DFT results

RPBE//r²SCAN+rVV10 gives the reaction O-VO(OiPr)2* + H2O + H2O → O-VO(OH)(OiPr)* + iPrOH + H2O (co-reactant's ligand exchange; following O-H* + VO(OiPr)3 → O-VO(OiPr)2* + iPrOH; the grafted V is bonded to one O of the surface) on α-cristobalite SiO2(101) terminated by 4.9 non-geminal single silanol groups per nm² (A = 1.63 nm² per surface cell) (remark: not checked against measurements) a co-adsorption energy of both molecules before reaction (negative if bound) of -0.70 eV, a reaction energy (from the separated reactants to the separated products) of 0.06 eV, a reaction energy (from the separated reactants to the separated products, at the best site found) of 0.10 eV, a reaction energy (from the separated reactants to the adsorbed products, before desorption) of 0.30 eV and a desorption energy of both gaseous products of -0.24 eV.
r2SCAN gives hafnium on the aluminum site next to gallium on the aluminum site in α-alumina (R-3c, #167) (charge +1, atom: O with 2 Al at 1.87 to 1.88 Å, 1 Ga at 2.11 Å and 1 Hf at 2.11 Å, 2.1 Å from the defect) a Bader charge of O (ground state) of -1.53 e and a change in the Bader charge of O (from the perfect crystal) of 0.15 e.
PBEsol on HSE06 geometries gives nitrogen on the oxygen site next to nitrogen on the oxygen site in o-hafnium oxide (Pca21, #29) (defect charge -1, S = 1/2, O positions (3 × Hf, d_avg = 2.10 Å) and (4 × Hf, d_avg = 2.18 Å), ~C1 point symmetry) (remark: this charge is never the stable one; the electron may be partly the host's own) a net spin on all the Hf atoms of 0.00 electrons, a net spin on all the N atoms of 0.81 electrons and a net spin on all the O atoms of 0.19 electrons.
r²SCAN+rVV10 gives Pca2₁ ZrO2:N (3.12% anion-site substitution, 1.56% of O sites vacant for charge compensation) ((001) film, in-plane strain +2% (biaxial), Zr32O61N2 cell, uniform P → −P via Pbcm, O ions crossing cation planes) a volume per cation site (at the transition state) of 34.01 Å³ and a calculated band gap (at the transition state) of 2.7 eV.
r²SCAN with HSE06 band edges predicts that a platinum interstitial in argutite (germanium dioxide) (remark: a lower state may be missing; spin-orbit coupling matters here, and is left out; less sure for a partly filled d or f shell; an unsure finite-size correction; a charge may not be stable; the host's gap may be too narrow) has a transition level above valence band (+4/+3) of 1.56 eV, a transition level below conduction band (+4/+3) of 2.20 eV, a transition level above valence band (+3/+2) of 1.71 eV and a transition level below conduction band (+3/+2) of 2.05 eV.
RPBE on r²SCAN+rVV10 geometries predicts that K adatom on free-standing single-layer 1T-PtSe2 with a V_Pt monovacancy (remark: the same calculation in r2SCAN+rVV10 missed its lab check) has an energy relative to the free atom (at the transition state for passing through) of -0.94 eV and an energy relative to an adatom on the pristine sheet (at the transition state for passing through) of 0.50 eV.
PBE0-D3(BJ) on r²SCAN+rVV10 geometries gives the reaction Si-Si + H2S → Si-SH + H-Si of one molecule with one Si-Si bond in Si40C44H60 model of a-SiC:H at 42 at% H (one site selected for a low-lying transition state, d(Si–Si) = 2.4 Å, attacked Si with 3 C and 1 Si neighbors, leaving Si with 3 C and 1 Si, ∠ at the latter = 96°, 101° and 118° from this bond) (remark: the glass is a bond-switching model) a calculated gap of the cell at Γ (before the molecule comes) of 4.32 eV, a calculated gap of the cell at Γ (with the molecule beside it, before it reacts) of 4.32 eV, a calculated gap of the cell at Γ (at the transition state) of 4.27 eV and a calculated gap of the cell at Γ (in the product) of 4.31 eV.
r²SCAN+rVV10 predicts that a surface Cu atom (bonded to 9 Cu, and to N of the adsorbate; 0.1 Å above the adsorbate-free surface's top heavy atom; one of 2 alike) beside the adsorbed product of the step N2H4 → NHNH2* + H* (N2H4 dissociates at a bond to H) on bare (111)-oriented copper surface (adsorbed at a surface density of 1.14 × 10¹⁴ per cm²) (remark: the product may have lower forms) has a shortest bond length Cu-Cu of 2.45 Å, a longest bond length Cu-Cu of 2.71 Å and a bond length Cu-N (to the adsorbate) of 2.05 Å.
PBEsol on HSE06 geometries predicts that cobalt on the zirconium site in baddeleyite (zirconia) (charge -1, spin 2, about C1 symmetry, nucleus: Co with 5 O at 1.89 to 2.30 Å, part of the defect and with the most spin) has a net spin on the atom (in its Voronoi cell) of 2.936 electrons.
harmonic transition-state theory on RPBE//rev-vdW-DF2 predicts that adsorbed (CH3)3CNH2 → adsorbed CH3C(CH2)(CH3)NH2 + adsorbed H on Ir(111) bearing 2.5 Me-amd ligands per nm² (1.61 nm² cell, Me-amd: N,N'-dimethylacetamidinate) (remark: any barrier to entering the layer is left out; may be too fast, as any rise to the separated fragments isn't counted) has a log10 of the reaction probability per collision from the gas (300 °C, if the layer doesn't block it) of -22.2.
r²SCAN-D4/SMD//B3LYP-D4 gives the aqueous cleavage of the Ge-Ge bond of Ge(OH)-Ge at a corner of a ten-atom cage cut from germanium and capped with H, as on a (111) face (a cluster model of germanium) by OH⁻ (3 further explicit waters, etchant at 1 mol/L, direct path with no adduct) (remark: this method missed its lab check; the vibrations don't confirm a saddle) a Gibbs energy of the first transition state relative to the separated reactants (Ge-O forms and Ge-Ge breaks, 25 °C) of 70.0 kJ/mol.
optB88-vdW//rev-vdW-DF2 predicts that adsorbed Ru(acac)2(CO)2 → adsorbed Ru(CH3C(O)CHC(CH2)O)(acac)(CO)2 + adsorbed H on Ru(0001) pre-covered by CH3 at 5.0 nm⁻² (1.59 nm² cell, acac: acetylacetonate) (remark: the same calculation in rev-vdW-DF2 missed its lab check on clean surfaces' barriers) has an activation barrier from the adsorbed reactant of 0.30 eV and an energy of the transition state less that on the clean surface, both relative to the gas of 1.07 eV.
RPBE predicts that diffusion of the interstitial Cl along the (11-22) twin boundary in WC-type TaN (remark: not checked against measurements) has a migration barrier (along [1-100]) of 2.68 eV and a migration barrier (along [11-2-3]) of 0.41 eV.
r²SCAN on HSE06 geometries gives technetium on the gallium site in gallium nitride (charge +2, spin 1, about C3v symmetry, nucleus: Ga with 4 N at 1.92 to 2.04 Å, 3.21 Å from the atom with the most spin, mean of 3 alike) (remark: the isotropic part lacks core polarization; in a test radical the isotropic part was over 25% off the all-electron value) an isotropic ⁶⁹Ga hyperfine coupling a of 39.7 MHz and an axial ⁶⁹Ga hyperfine coupling b (A∥ = a + 2b) of 3.55 MHz.
HSE06 predicts that lithium on the gallium site in β-gallium oxide (C2/m, #12) (charge -1, spin 1/2, on the Ga site with 4 O at a mean 1.84 Å, about Cs symmetry, nucleus: O with 2 Ga at 2.01 Å and 1 Li at 2.03 Å, with the most spin) has a principal ¹⁷O hyperfine value (smallest in size) of 85.1 MHz, a principal ¹⁷O hyperfine value (middle in size) of 87.6 MHz, a principal ¹⁷O hyperfine value (largest in size) of -315 MHz and a core-polarization part of the isotropic ¹⁷O hyperfine coupling of 114 MHz.
rev-vdW-DF2 gives the reaction N2H4* + F* → NH2NH* + HF* on the Pt(111) surface a N-H distance in the transition state (breaking bond) of 1.35 Å, a H-F distance in the transition state (forming bond) of 1.10 Å, a magnitude of the transition state's imaginary frequency (rigid slab) of 164 cm-1 and a net Bader charge on the adsorbate in the transition state of -0.15 e.
LAK ΔSCF on r²SCAN geometries gives an O atom (neighbours In at 2.12 Å (which has 5 O), In at 2.15 Å (5 O), In at 2.21 Å (5 O), In at 2.58 Å (7 O)) in amorphous InGaO_x (In/Ga = 3/1) (defect-free, melt-quenched sample 5) (remark: not checked against measurements; a learned potential made the glass) a core-level O 1s binding-energy shift (relative to its element's mean in the defect-free film) of -0.58 eV.
DD-r²SCAN predicts that a nitrogen interstitial in ordered Hf0.5Zr0.5O2 (Pc, #7) (overall spin moment 0 μB when the defect charge is -1, 1 μB when it is -2) (remark: one charge is never the lowest (negative U); such values missed their lab check) has a vertical photoionization energy (electron release from charge -2) of 4.91 eV.
LAK on r²SCAN geometries gives crystalline InGaZnO4 (R3m) containing 4.9×10²⁰ cm⁻³ of substitutional Nb on 4% of the Ga positions (host crystal with unmixed Ga and Zn layers at its undoped r2SCAN lattice constants, regularly spaced neutral dopants on sites with mirror symmetry only, without spin-orbit effects) (remark: not checked against measurements; the Fermi level is uncertain) a Fermi level above the conduction band edge of 1.081 eV.
r2SCAN gives an ordered alloy with sulfur at a site fraction x = 1/16 on the molybdenum sublattice of molybdenum (Im-3m, #229) (cell formula Mo15S, SG P4mm, charge 0, tensile axis [100], other σ_ij = 0) (remark: the cell distorts with no load, and only one orientation of that was followed) a distance between the Mo-Mo neighbours that the load stretches most (at 12.5% tensile strain) of 3.798 Å, a distance between the Mo-Mo neighbours that the load stretches most (at 15% tensile strain) of 3.936 Å, a distance between the Mo-Mo neighbours that the load stretches most (at 17.5% tensile strain) of 4.060 Å and a distance between the Mo-Mo neighbours that the load stretches most (at 20% tensile strain) of 4.159 Å.
r2SCAN predicts that a Zn atom (bonded to 5 O at 1.99 to 2.24 Å) in amorphous InZnO_x (In/Zn = 2/1) (defect-free, melt-quenched sample 7) (remark: such values missed their lab check; a learned potential made the glass) has a quadrupole coupling C_Q of ⁶⁷Zn of 11.5 MHz and a field-gradient asymmetry η of 0.79.
LAK on r²SCAN geometries predicts that a Zn atom (bonded to 4 O; 3.47 Å from the defect) at an O vacancy holding one H (charge -1; as H on metal; the missing O was bonded to 1 Ga and 3 Zn; nearest metals Zn at 1.5 Å, Ga at 1.7 Å, Zn at 2.0 Å, Zn at 2.3 Å and Ga at 3.4 Å) in amorphous In-Ga-Zn oxide (In:Ga:Zn = 1:3:6) (remark: such values missed their lab check; a learned potential made the glass; metals trap two of the electrons, and in HSE06 such forms are almost never as stable as charge +1) has a quadrupole coupling C_Q of ⁶⁷Zn of 16.2 MHz.
PBEsol on HSE06 geometries predicts that a fluorine interstitial next to magnesium on the silicon site in 4H-silicon carbide (P63mc, #186) (4H polytype, charge 0, spin 1/2, on the quasi-cubic site of Si, about Cs symmetry, nucleus: C with 3 Si at 1.81 to 1.83 Å and 1 Mg at 2.02 Å, 3.61 Å from the atom with the most spin, mean of 2 alike) has an isotropic ¹³C hyperfine coupling a of 3.09 MHz, an axial ¹³C hyperfine coupling b (A∥ = a + 2b) of 5.95 MHz and a net spin on the atom (in its Voronoi cell) of 0.058 electrons.
ωB97M-V/SMD//B3LYP-D4 predicts that the aqueous oxidation of the Si-Si bond of SiH3-SiH3 (a cluster model of silicon) by H2O2 with HCl (stepwise oxidation mechanism, with 3 additional explicit waters, etchant as a preformed complex at 1 M) (remark: this method missed its lab check) has a Gibbs energy of the reactant complex relative to the separated reactants (25 °C) of 33.7 kJ/mol, a Gibbs energy of the intermediate relative to the separated reactants (adduct, 25 °C) of 133.0 kJ/mol and a Gibbs energy of the product complex relative to the separated reactants (25 °C) of -479.3 kJ/mol.